Calculated properties

low-cristobalite SiO₂ (101) facet terminated by single silanols at 4.9/nm², surface O atom (bonded to H and Si, and to Hf of the adsorbate; 0.2 Å below the adsorbate-free surface's top heavy atom) beside the adsorbed product of the step Al-O-H* + HfCl4 → Al-O-HfCl3* + HCl (earlier: AlMe3 monomer binds at O-H and loses Me as CH4, then H2O replaces the grafted group's Me with OH, releasing CH4 (twice)), adsorbate coverage of 0.61 per nm² / r2SCAN+rVV10 (remark: the product may have lower forms) / bonded O–H distance: 0.98 Å / bonded O–Si distance: 1.70 Å / O–Hf(ads) bond length: 2.29 Å